Calculated properties

Task: estimate the HISS result for near-interface oxygen vacancy in a-La2O3/a-SiO2 (2-coordinated site (all Si) in a-SiO2, 3.3 Å away from interface 1, E_F at the top of the a-La2O3 valence band, μ set by molecular O2) (remark: one site in one model; not checked against measurements).
Answer: formation energy for a defect charge of +2 4.17 eV, formation energy for a defect charge of +1 5.64 eV, formation energy for a defect charge of 0 6.43 eV and formation energy for a defect charge of -1 11.25 eV

Task: estimate the rev-vdW-DF2 result for CCCCC on the Al/Cu-terminated (101) facet of the θ phase of CuAl2 (remark: this method missed its lab check; the surface itself rearranges).
Answer: formation energy with CH4(g) and H2(g) as reference states 9.72 eV

Q: What does optB88-vdW//rev-vdW-DF2 give for CH3NC adsorbed on Ni-terminated δ-Ni2Si(100) (axes b < a < c) precovered with 15.3 Si per nm² (1.05 nm² cell) (remark: the same calculation in rev-vdW-DF2 missed its lab check on clean surfaces)?
A: The reaction energy to form it from the gases CH4, NH3 and H2 is 2.64 eV and the ΔE_ads relative to the clean surface (positive = weaker adsorption) is 0.24 eV.

Task: estimate the HSE06 hybrid DFT result for a near-interface V_Si for HfO2/SiO2 on Si0.75Ge0.25(001) with the in-plane lattice constant of Si (4.5 Å into the Si0.75Ge0.25 from interface 4, the lower (001) face of Si0.75Ge0.25 against SiO2, at a site bonded to 1 Ge + 3 Si, Fermi level at the VBM of Si0.75Ge0.25, against Si) (remark: one site in one model; includes a wider rearrangement of the stack; not converged with the cell's size; not checked against measurements).
Answer: formation energy for a defect charge of +2 3.75 eV, formation energy for a defect charge of +1 3.39 eV, formation energy for a defect charge of -1 3.67 eV and formation energy for a defect charge of -2 4.40 eV

Task: estimate the optB88-vdW//rev-vdW-DF2 result for CH3CO adsorbed on the Al/Ru-terminated RuAl(110) surface (remark: the same calculation in rev-vdW-DF2 missed its lab check).
Answer: reaction energy to form it from the gases CH4, H2O and H2 1.02 eV

Q: What does optB88-vdW//rev-vdW-DF2 give for SiH3 adsorbed on the silicon-terminated (112) face of tetragonal MoSi2 already covered with 5.6 iodine atoms per square nanometer (A = 1.24 nm²) (remark: the same calculation in rev-vdW-DF2 missed its lab check on clean surfaces; the surface itself rearranges; the search may have missed a lower arrangement of the layer)?
A: The formation energy with SiH4(g) and H2(g) as reference states is -0.03 eV and the ΔE_ads relative to the clean surface (positive = weaker adsorption) is 0.77 eV.

Q: What does DD-PBE0 give for interstitial H in amorphous SnO2 (mean over sites, Fermi level at the conduction band minimum, against ½H2) (remark: a learned potential made the glass; not checked against measurements; some of its traps are shallow in r2SCAN, and may ionise in a larger cell)?
A: The energy of formation for charge state -1 is -0.13 eV.

Task: estimate the RPBE//rev-vdW-DF2 result for OH adsorbate on RuSi(110) in the CsCl structure, terminated by both Ru and Si, carrying 13.4 preadsorbed O per nm² (A = 0.97 nm²) (remark: the same calculation in rev-vdW-DF2 missed its lab check on clean surfaces; the surface itself rearranges; the layer rearranges into a lower form than its reference; may include a further rebuilding of the surface).
Answer: formation energy with H2O(g) and H2(g) as reference states -0.39 eV and ΔE_ads relative to the clean surface (positive = weaker adsorption) -0.25 eV

Task: estimate the HSE06 hybrid DFT result for hafnium substituting for gallium near the interface of amorphous HfO2 on amorphous InGaZnO4 (1.1 Å into the amorphous InGaZnO4 from interface 1, at a site bonded to 5 O, Fermi level at the VBM of amorphous InGaZnO4, against hcp Hf and α-Ga) (remark: one site in one model; a hybrid's energy for a metal is a doubtful reference; not checked against measurements).
Answer: formation energy for a defect charge of +1 -7.22 eV

Q: What does r2SCAN meta-GGA give for a neutral missing Zr atom in orthorhombic zirconium disilicide [Cmcm] (remark: not checked against measurements)?
A: The formation energy relative to bulk Zr is 3.59 eV.

Q: What does rev-vdW-DF2 give for CHCHCCH on Ir(100) (remark: this method missed its lab check)?
A: The formation energy with CH4(g) and H2(g) as reference states is 2.70 eV.

Q: What does HSE06 (relaxed in HSE06) give for interstitial chlorine in amorphous indium gallium zinc oxide (In:Ga:Zn = 3:1:1) (for E_F at the CB minimum and ½Cl2 as the reservoir, at the position where Cl settles at charge -1 as chloride, with bond distances to In of 2.52, 2.56 and 2.71 Å) (remark: a learned potential made the glass; not checked against measurements; one site in one model; includes a lasting rearrangement of the glass)?
A: The energy of formation for charge state -1 is -0.70 eV.

Q: What does HISS give for yttrium substituting for aluminum near the interface of amorphous Al2O3 on amorphous InGaZnO4 (0.5 Å into the amorphous InGaZnO4 from interface 2, at a site bonded to 4 O, Fermi level at the VBM of amorphous InGaZnO4, against hcp Y and fcc Al) (remark: one site in one model; includes a wider rearrangement of the stack; not converged with the cell's size; a hybrid's energy for a metal is a doubtful reference; not checked against measurements)?
A: The formation energy for a defect charge of 0 is 0.37 eV.

Task: estimate the RPBE//rev-vdW-DF2 result for SiI2OC(CH3)(CHC(CH3)(O)) adsorbed on Co/Si-terminated CoSi2(110) (remark: the same calculation in rev-vdW-DF2 missed its lab check).
Answer: formation energy w.r.t. CH4(g), H2O(g), SiH4(g), HI(g) and H2(g) 4.21 eV

Q: What does optB88-vdW//rev-vdW-DF2 give for atomic H on RhSi(011) (MnP prototype, axes b < a < c, Si-terminated) precovered with 20.2 Rh per square nanometre (A = 1.58 nm²) (remark: the same calculation in rev-vdW-DF2 missed its lab check on clean surfaces)?
A: The energy of formation from H2(g) is -0.48 eV and the ΔE_ads relative to the clean surface (positive = weaker adsorption) is -0.17 eV.

Q: What does optB88-vdW//rev-vdW-DF2 give for CH3NC(CH2)N adsorbed on the Al/Cu-terminated (001) surface of η2-CuAl, indexed with b < c < a (remark: the same calculation in rev-vdW-DF2 missed its lab check)?
A: The reaction energy to form it from the gases CH4, NH3 and H2 is 1.80 eV.